DFT results

When the Ta14AuS2(0001) surface (space group R-3, No. 148) (Ta3S-terminated, with Ta beneath) is calculated with r2SCAN, the tensile surface stress averaged over directions is 3.3 N/m.

We ran r2SCAN on the Cu3Si(110) surface (space group Pm-3m, No. 221) (terminated by half a plane of Cu, with CuSi beneath) and found that its outer atoms move out from slab middle (Cu) is -0.23 Å.

When Co incorporated on the Ba sublattice in tetragonal BaTiO3 (space group P4mm, No. 99) is calculated with r2SCAN with HSE06 band edges (remark: further charges may be stable; By its imaginary polar vibration the perfect crystal would distort at 0 K, and these numbers are for the undistorted form), the unpaired electrons (charge +2) is 3, the unpaired electrons (charge +1) is 2 and the unpaired electrons (charge 0) is 3.

We ran r2SCAN+rVV10 with HSE06 band edges on Cl incorporated on the S sublattice in Al4(P2S6)3 (space group C2, No. 5) (4c site (0.08, 0.02, 0.76)) (remark: further charges may be stable) and found that its emission width at 300 K (hole capture at charge -1) is 0.43 eV.